First-principles data

amorphous InGaZnO4 generated with a cooling rate of 3 K/ps, In atom (bonded to 5 O; 3.86 Å from the defect) at interstitial H (charge +1; as a hydroxyl; nearest metals Zn at 2.4 Å, Zn at 2.5 Å, In at 2.6 Å, In at 2.8 Å and Ga at 3.3 Å) by LAK on r2SCAN geometries (remark: such values missed their lab check, which had only other elements; a learned potential made the glass) → quadrupole coupling C_Q of ¹¹⁵In -301 MHz
In2O3 in the amorphous state, In atom (with a share of the trapped electrons; neighbours O at 2.19, 2.21, 2.32, 2.36 and 2.38 Å; nearest metal In at 2.89 Å; 3.18 Å from the defect) at interstitial H (charge -1; as a hydroxyl; nearest metals In at 2.7 Å, In at 2.7 Å, In at 2.8 Å, In at 3.0 Å and In at 3.1 Å) by HSE06 on r2SCAN geometries (remark: such values missed their lab check, which had only other elements; a learned potential made the glass; it may ionize in a larger cell; metals trap two of the electrons, and in HSE06 such forms are almost never as stable as charge +1) → quadrupole coupling C_Q of ¹¹⁵In -263 MHz, field-gradient asymmetry η 0.56